First-principles data

Within r²SCAN, Mg₃Mo₂WRh₆ (Cmmm) is found to have a mean distance from Mo to its 12 nearest neighbours of 2.739 Å.